DFT results

We ran DFT-PBEsol on NaSbS₂ in No. 160 and found that its bulk elastic modulus is 46 GPa. When NaAlS₂ in No. 160 is calculated with PET-OMat-S (machine-learned potential), the bulk elastic modulus is 57 GPa. We ran DFT-PBEsol on VCr₃S₆ in No. 148 (remark: not the ground state) and found that its bulk elastic modulus is 79 GPa. When InGa₂Al₃As₄Bi₂ in No. 8 is calculated with MACE-MPA-0 (machine-learned potential), the bulk elastic modulus is 49 GPa. When K2H2S in C2/c is calculated with DFT-PBEsol, the bulk elastic modulus is 21 GPa. We ran DFT-r2SCAN on LuSc4 in I4/mmm and found that its bulk elastic modulus is 49 GPa. We ran DFT-PBEsol on Al₃PAsSb in No. 44 and found that its bulk elastic modulus is 69 GPa. When Cd₃InAlS₆ in No. 160 is calculated with PET-OMat-S+D3(BJ) (machine-learned potential), the bulk elastic modulus is 57 GPa. When PtAu2Cu4 in I4/mmm is calculated with EAM (force field) (remark: doubtful: it relaxed to a cell whose proportions differ from the given one's by over 8%), the bulk elastic modulus is 112 GPa. When Ga₂TeSe in No. 166 is calculated with PET-OMAD-S (machine-learned potential), the bulk elastic modulus is 58 GPa. When BaY4Ca in P4/mmm is calculated with SevenNet-0 (machine-learned potential), the bulk elastic modulus is 26 GPa. When Ni₂TaPO₇ in No. 8 is calculated with MACE-MPA-0 (machine-learned potential) (remark: not the ground state), the bulk elastic modulus is 117 GPa. We ran rVV10 on MgTiAuAg in No. 216 and found that its bulk elastic modulus is 103 GPa. We ran r2SCAN+D3(BJ) on Ga₄TeSe₃ in No. 6 and found that its bulk elastic modulus is 30 GPa. When Ba3InO in Pm-3m is calculated with PET-OMAD-S (machine-learned potential), the bulk elastic modulus is 33 GPa. When Ta₄MoW in No. 65 is calculated with EAM (force field), the bulk elastic modulus is 219 GPa. We ran DFT-PBEsol on Ti₃MoWAl in No. 139 and found that its bulk elastic modulus is 159 GPa. We ran MACE-MPA-0 (machine-learned potential) on CdSc₃O in No. 221 and found that its bulk elastic modulus is 93 GPa. When SrPdF₆ in No. 166 is calculated with DFT-PBEsol, the bulk elastic modulus is 59 GPa. When Pt4TiGa3Ge4 in P-43m is calculated with DFT-PBEsol, the bulk elastic modulus is 135 GPa. When Rb4AlGa3Si2Ge2 in Imm2 is calculated with PET-MAD-S 1.6 (machine-learned potential), the bulk elastic modulus is 33 GPa. When Lu₂PbBr₂ in No. 166 is calculated with rVV10, the bulk elastic modulus is 27 GPa. We ran DFT-PBEsol on PbCdSn2Te4 in Pmmm and found that its bulk elastic modulus is 48 GPa. We ran MACE-MPA-0 (machine-learned potential) on DySc₄ in No. 139 and found that its bulk elastic modulus is 49 GPa. When MgMoO₄ in No. 63 is calculated with DFT-PBEsol, the bulk elastic modulus is 62 GPa. When AgHg₂InS₄ in No. 121 is calculated with SOGGA, the bulk elastic modulus is 64 GPa. When In2GaAlAs4 in P-4m2 is calculated with DFT-PBEsol, the bulk elastic modulus is 63 GPa. When VW₂MoSi₈ in No. 123 is calculated with PET-OMat-S (machine-learned potential), the bulk elastic modulus is 199 GPa. When LaIrSn3 in I4mm is calculated with DFT-HSE06, the bulk elastic modulus is 89 GPa. When Ca₄SOF₄ in No. 12 is calculated with DFT-PBEsol, the bulk elastic modulus is 79 GPa. When PbCd₅Te₅S in No. 146 is calculated with DFT-r2SCAN, the bulk elastic modulus is 36 GPa. When Mg₃TiRh₄ in No. 123 is calculated with MACE-MPA-0 (machine-learned potential), the bulk elastic modulus is 134 GPa.